WC gives hexagonal tin(IV) oxide in P6_222 (remark: doubtful: it includes the strain energy of another functional's geometry) a total energy with respect to the Fddd structure of 1.57 meV per atom.
WC predicts that orthorhombic hafnium disilicide in Immm (remark: doubtful: it includes the strain energy of another functional's geometry) has a total energy with respect to the Fddd structure of 181.1 meV per atom.
DFT-PBE predicts that C49 titanium disilicide (remark: doubtful: it includes the strain energy of another functional's geometry) has a total energy with respect to the Fddd structure of -5.88 meV per atom.
DFT-PBE predicts that hexagonal tantalum disilicide in P6/mmm (remark: doubtful: it includes the strain energy of another functional's geometry) has a total energy with respect to the Fddd structure of 462.1 meV per atom.
PET-OMAD-S (machine-learned potential) gives NbGe2 in I4/mmm (started as Immm) a total energy with respect to the Fddd structure of 81.72 meV per atom.
DFT-PBE gives tetragonal silicon(IV) oxide in I4_1/amd a total energy with respect to the Fddd structure of 224.5 meV per atom.